| Compound | Space group | Functional | Reflectance (450 nm) [%] | Reflectance (550 nm) [%] | Reflectance (633 nm) [%] | Reflectance (650 nm) [%] |
|---|---|---|---|---|---|---|
| AuZr6N4 | Cmcm | r2SCAN meta-GGA | 48 | 54 | 58 | 59 |
| V3NiIr2 | Cmmm, #65 | r2SCAN meta-GGA | 64 | 64 | 63 | 62 |
| HfPd2Zn | I4/mmm, #139 | r2SCAN meta-GGA | 48 | 50 | 52 | 52 |
| Ti8PdZn3 | P4/mmm | r2SCAN meta-GGA | 52 | 60 | 60 | 60 |
| vanadium phosphide (VP) | Pnma, #62 | r2SCAN meta-GGA | 41 | 46 | 53 | 55 |
| Ti3CoPd2 | P4/mmm, #123 | r2SCAN meta-GGA | 46 | 43 | 49 | 50 |
| BaZn4 | I4/mmm | r2SCAN meta-GGA | 59 | 67 | 64 | 64 |
| BiInSe2 | R-3m, #166 | r2SCAN+rVV10 | 51 | 69 | 67 | 66 |
| Sr2NiAgN | P4/mmm, #123 | r2SCAN meta-GGA | 45 | 44 | 46 | 47 |
| V12RuSi3 | Pmmm, #47 | r2SCAN meta-GGA | 59 | 61 | 64 | 65 |
| Y2RhGa3 | P6_3/mmc, #194 | r2SCAN meta-GGA | 46 | 50 | 52 | 52 |
| CaYMgAl | P4mm | r2SCAN meta-GGA | 53 | 54 | 57 | 57 |